When gold (I4/mmm) is calculated with SevenNet-l3i5 (machine-learned potential), the C11 is 111.5 GPa, the C12 is 120.3 GPa, the C13 is 121.7 GPa, the C33 is 217.9 GPa and the C44 is 22.11 GPa.